Computed values

compound, space group, theory, result
MnTiF6·6H2O, R-3, r2SCAN+U+rVV10, formation energy per atom -1.80 eV atom⁻¹
calcium manganese aluminum oxide (Ca2MnAlO5), "Ima2, No. 46", r2SCAN+U, L* value 41; color coordinate a* -4; CIELAB yellow-blue coordinate b* 14; chroma in the CIE L*a*b* colour space 14
lanthanum gallium germanide (La10Ga3Ge3), "P-62m, No. 189", r2SCAN, formation energy per atom -0.65 eV atom⁻¹
Cu3TiTe3Se, "R3m, No. 160", r2SCAN+rVV10, principal EFG component Vzz at the Cu site -1.70 ×10²¹ V/m²; Cu quadrupolar asymmetry parameter ηQ 0.74; absolute value of eQV_zz/h at the copper nucleus 9.03 MHz; frequency of the uppermost Cu NQR line 4.90 MHz; principal EFG component Vzz at the Ti site 0.00 ×10²¹ V/m²; principal EFG component Vzz at the Te site -18.8 ×10²¹ V/m²